Calculated properties

Si(001)-(2×1)-H surface with SB steps (rebonded), reaction Si3H8(g) + H* → SiH3* + Si2H6(g) (exchange with a surface group; the molecule's Si atom gives one of its own H atoms to the leaving group, and takes the surface's) at a surface Si atom that is rebonded to a step, surface cell area 4.73 nm² | r2SCAN+rVV10 (remark: not checked against measurements) | adsorption energy before reaction, E(adsorbed) − E(separated) -0.45 eV | reaction energy ΔE, separated reactants → separated products -0.22 eV | reaction energy excluding product desorption (separated reactants to adsorbed products) -0.53 eV | product desorption energy 0.31 eV
amorphous SiO2 carrying 2.1 O-bound trimethylsilyl groups and 2.1 OH on each square nanometer, etch step (*O)3Si(OH) + HCl(g) → (*O)2SiCl(OH) + *OH (HCl breaking the Si-O back bond), Si site with initial Si-O bond lengths of 1.61, 1.61, 1.62 and 1.65 Å, cleavage of the 1.65 Å bond, 1.45 nm² surface cell | RPBE//r2SCAN+rVV10 (remark: not checked against measurements; one patch of a glass that a learned potential made; one site of one small amorphous model; the reference surface relaxed to a lower form) | E_ads = E(surface + reactant) − E(surface) − E(reactant) 0.31 eV | ΔE_rxn from isolated reactants to product 2.12 eV | ΔEr for the best of the sites examined (separated reactants to product) 0.17 eV
clean wurtzite ZnO(10-10) surface, ligand transfer O* + SO2Cl2 → O-SO2Cl* + Cl*, which hands Cl to a top Zn atom (originally bonded to 3 O), surface unit cell of 1.34 nm² | rev-vdW-DF2//r2SCAN+rVV10 (remark: not checked against measurements) | E_ads of the reactant prior to reaction (more negative = stronger binding) -0.58 eV | reaction energy referenced to the separated reactants -2.63 eV
bare β-phase Si3N4 (0001) surface, reaction Hf(NMe2)4 → Hf(NMe2)3* + NMe2* (dissociative adsorption), surface cell area 1.50 nm² | HSE06-D3(BJ)//r2SCAN+rVV10 (remark: not checked against measurements) | adsorption energy before reaction, E(adsorbed) − E(separated) -6.64 eV
4H-SiC(0001), with one H on each top Si atom, reaction Si-H* + MoO2Cl2 → Si-MoO2Cl* + HCl (ligand exchange on a hydrogen-ended surface), surface cell area 0.98 nm² | ωB97M-V//r2SCAN+rVV10 (remark: not checked against measurements; on the hexagonally stacked one of this polytype's two terraces) | adsorption energy before reaction, E(adsorbed) − E(separated) -0.31 eV | reaction energy from separated reactants to separated products, best site found 1.09 eV
bare (0001) surface of α-Al2O3, etch step CCl4(g) → CCl3 (near the surface, with no covalent bond to it) + Cl (on 1 Al), where the CCl3 is held as a cation (CCl4 breaking its C-Cl bond), surface unit cell of 1.37 nm² | RPBE//r2SCAN+rVV10 (remark: not checked against measurements) | E_ads of the reactant prior to reaction (more negative = stronger binding) 0.12 eV
H-precovered GaN(000-1), reaction SiH4(g) + H* → SiH3* + H2(g) (exchange with a surface group; the molecule's H atom bonds to the surface group's H atom, and the rest of the molecule stays on the surface) at a surface N atom, three-quarters of the surface atoms H-terminated, A = 1.05 nm² per cell | ωB97M-V//r2SCAN+rVV10 (remark: not checked against measurements) | adsorption energy before reaction, E(adsorbed) − E(separated) -0.47 eV | reaction energy ΔE, separated reactants → separated products -0.31 eV | reaction energy excluding product desorption (separated reactants to adsorbed products) -0.43 eV | product desorption energy 0.12 eV
diamond (111) face with all other surface sites capped by H atoms, reaction C2H4(g) → C2H4* (addition to dangling bonds; one C atom bonds to the bare site) at a bare C atom, H on an adjacent C, 0.88 nm² surface cell | RPBE//r2SCAN+rVV10 (remark: not checked against measurements) | adsorption energy before reaction, E(adsorbed) − E(separated) 0.14 eV | energy of reaction, from isolated reactants to product 0.33 eV
OH-terminated amorphous Ta2O5 (4.7 OH/nm²), reaction O-H* + AlEt3 → O-AlEt2* + C2H6 (first ligand exchange), surface cell area 1.27 nm² | HSE06-D3(BJ)//r2SCAN+rVV10 (remark: not checked against measurements; one patch of a glass that a learned potential made) | adsorption energy before reaction, E(adsorbed) − E(separated) -2.18 eV | reaction energy ΔE, separated reactants → separated products -3.39 eV | reaction energy from separated reactants to separated products, best site found -3.67 eV | reaction energy excluding product desorption (separated reactants to adsorbed products) -2.79 eV
amorphous InGaZnO4 surface with 6.9 OH nm⁻², etch step *In + *OH + HCl(g) → *In-Cl + H2O(g) (HCl turning OH into H2O, with its Cl going to In), surface unit cell of 1.16 nm² | RPBE//r2SCAN+rVV10 (remark: not checked against measurements; one patch of a glass that a learned potential made; the surface is metastable, as it has a lower form) | E_ads of the reactant prior to reaction (more negative = stronger binding) -0.03 eV | overall reaction energy, separated reactants to separated products -0.91 eV | E(adsorbed products) − E(separated reactants) -1.17 eV | E_des of the gaseous product 0.26 eV
(100) surface of Si0.5Ge0.5 in the 2×1 reconstruction with one F at each end of every dimer, etch step (*Ge)(*Si)SiF2 + HF(g) → (*Ge)SiF3 + *SiH (HF breaking the Si-Si back bond; once the site has reacted with 1 F2), at the Si that starts bonded to F at 1.59, F at 1.59, Si at 2.34 and Ge at 2.38 Å, whose 2.34 Å bond breaks, 1.22 nm² cell | RPBE//r2SCAN+rVV10 (remark: not checked against measurements; one random arrangement of the alloy) | E_ads = E(surface + reactant) − E(surface) − E(reactant) 0.02 eV | ΔE_rxn from isolated reactants to product -0.77 eV
2×1 reconstruction of the clean Si(001) surface, reaction AsH3(g) → AsH2* + H* (dissociative adsorption; AsH2 goes to the Si atom and H to the P atom) at the two atoms of one dimer (bare Si and bare P), surface cell area 2.36 nm² | RPBE//r2SCAN+rVV10 (remark: not checked against measurements; the adsorbed state is at another site) | adsorption energy before reaction, E(adsorbed) − E(separated) -0.38 eV
hydrogen-terminated germanium (111) with one Ge-H bond per top-layer atom, etch step (*Ge)SiHF2 + HF(g) → *GeH + SiHF3(g) (HF breaking the last Si-Ge back bond), 1.25 nm² supercell | RPBE//r2SCAN+rVV10 (remark: not checked against measurements) | E_ads = E(surface + reactant) − E(surface) − E(reactant) -0.01 eV | overall reaction energy (isolated reactants to isolated products) -1.34 eV | final-state energy relative to the separated reactants (products still adsorbed) -1.18 eV | desorption energy of the gas-phase product -0.16 eV
clean, fully strained Si0.75Ge0.25(001)-2×1, lattice-matched in plane to Si (strain −1.0%), reaction SiH4(g) → SiH3* + H* (dissociative adsorption) at the two atoms of one dimer (bare Si and bare Si), surface cell area 2.36 nm² | r2SCAN+rVV10 (remark: not checked against measurements; one random arrangement of the alloy) | adsorption energy before reaction, E(adsorbed) − E(separated) -0.47 eV | energy of reaction, from isolated reactants to product -2.21 eV
amorphous HfO2 with 6.7 F per nm², ligand transfer F* + NbCl5 → Cl* + NbFCl4, which hands Cl to a top Hf atom (originally bonded to 5 F and 1 O), 1.19 nm² cell | r2SCAN+rVV10 (remark: not checked against measurements; one patch of a glass that a learned potential made; the surface is metastable, as it has a lower form) | E_ads of the reactant prior to reaction (more negative = stronger binding) -1.55 eV | E(adsorbed products) − E(separated reactants) -0.87 eV
clean GaAs(001) with the β2(2×4) reconstruction, reaction SiH4(g) → SiH3* + H* (dissociative adsorption) at the two atoms of one dimer (bare As and bare As), top dimer, 2.55 nm² surface cell | RPBE//r2SCAN+rVV10 (remark: not checked against measurements) | adsorption energy before reaction, E(adsorbed) − E(separated) 0.16 eV | energy of reaction, from isolated reactants to product 0.87 eV
LiF (100) surface, ligand transfer F* + AlCl(CH3)2 → CH3* + AlFCl(CH3), which hands CH3 to a top Li atom (originally bonded to 5 F), surface unit cell of 1.18 nm² | ωB97M-V//r2SCAN+rVV10 (remark: not checked against measurements) | E_ads of the reactant prior to reaction (more negative = stronger binding) -1.38 eV | overall reaction energy, separated reactants to separated products 1.62 eV | E(adsorbed products) − E(separated reactants) 0.04 eV | E_des of the gaseous product 1.58 eV
LaF3 (0001) surface, ligand transfer F* + SiCl(CH3)3 → Cl* + SiF(CH3)3, which hands Cl to a top La atom (originally bonded to 9 F), surface unit cell of 1.33 nm² | HSE06-D3(BJ)//r2SCAN+rVV10 (remark: not checked against measurements) | E_ads of the reactant prior to reaction (more negative = stronger binding) -0.71 eV | overall reaction energy, separated reactants to separated products -0.60 eV | E(adsorbed products) − E(separated reactants) -0.40 eV
ScF3(100) slab at its fivefold-coordinated site, ligand transfer F* + Hacac → acac* + HF, which hands acac to a top Sc atom (originally bonded to 5 F), surface unit cell of 1.62 nm² | r2SCAN+rVV10 (remark: not checked against measurements) | E_ads of the reactant prior to reaction (more negative = stronger binding) -1.89 eV | overall reaction energy, separated reactants to separated products -0.86 eV | E(adsorbed products) − E(separated reactants) -1.83 eV | E_des of the gaseous product 0.97 eV
(111)-oriented bixbyite In2O3 with a clean surface, ligand transfer O* + BF3 → O-BF2* + F*, which hands F to a top In atom (originally bonded to 5 O), surface unit cell of 1.78 nm² | RPBE//r2SCAN+rVV10 (remark: not checked against measurements) | E_ads of the reactant prior to reaction (more negative = stronger binding) -0.83 eV
amorphous HfF4, ligand transfer F* + BCl3 → Cl* + BFCl2, which hands Cl to a top Hf atom (originally bonded to 6 F), surface unit cell of 1.39 nm² | r2SCAN+rVV10 (remark: not checked against measurements; one site of one small amorphous model) | E_ads of the reactant prior to reaction (more negative = stronger binding) -0.68 eV | overall reaction energy, separated reactants to separated products -0.42 eV | E(adsorbed products) − E(separated reactants) -0.74 eV | E_des of the gaseous product 0.32 eV
clean Si(001)-(2×1) with one top-layer As neighbour that is not bonded to the reaction site, at the nearest like site, reaction PH3(g) → PH2* + H* (dissociative adsorption) at the two atoms of one dimer (bare Si and bare Si), surface cell area 2.36 nm² | HSE06-D3(BJ)//r2SCAN+rVV10 (remark: not checked against measurements; the adsorbed state is at another site) | adsorption energy before reaction, E(adsorbed) − E(separated) -1.44 eV
clean m-ZrO2(-111), etch step *ZrF2 + *O + HF(g) → *ZrF2-F + *O-H (HF splitting its H-F bond; once the site has reacted with 2 HF), surface unit cell of 1.33 nm² | ωB97M-V//r2SCAN+rVV10 (remark: not checked against measurements) | E_ads of the reactant prior to reaction (more negative = stronger binding) -0.95 eV
amorphous Si2N2O with 1.7 NH2, 3.4 OH and 3.4 NH per nm², reaction NH2* + aniline → NHPh* + NH3 (surface group's replacement), 1.18 nm² surface cell | rev-vdW-DF2//r2SCAN+rVV10 (remark: not checked against measurements; one patch of a glass that a learned potential made) | E(pre-reaction complex) − E(surface) − E(gas-phase reactant) -0.78 eV | overall reaction energy at the most favourable site found (isolated reactants → isolated products) -0.28 eV
clean InP(001)-2×4 with mixed dimers, reaction H2S(g) → SH* + H* (dissociative adsorption; SH goes to the In atom and H to the P atom) at the two atoms of one dimer (bare In and bare P), 2.77 nm² cell | r2SCAN+rVV10 (remark: not checked against measurements) | adsorption energy before reaction, E(adsorbed) − E(separated) -0.52 eV | energy of reaction, from isolated reactants to product -1.15 eV
β-ZrF4(100) bearing one additional ZrF4 unit, ligand transfer F* + Al(CH3)3 → CH3* + AlF(CH3)2, which hands CH3 to the added Zr atom (originally bonded to 6 F), surface unit cell of 1.54 nm² | RPBE//r2SCAN+rVV10 (remark: not checked against measurements) | E_ads of the reactant prior to reaction (more negative = stronger binding) -0.30 eV | E(adsorbed products) − E(separated reactants) -0.61 eV | reaction energy from the separated reactants to the separated products, in the surface's lowest form found 0.33 eV
bare Cu(111), reaction aniline → NHPh* + H* (dissociative adsorption), 0.88 nm² cell | r2SCAN+rVV10 (remark: not checked against measurements) | adsorption energy before reaction, E(adsorbed) − E(separated) -1.18 eV | energy of reaction, from isolated reactants to product -0.62 eV | energy of reaction from isolated reactants to product, at the best site identified -0.79 eV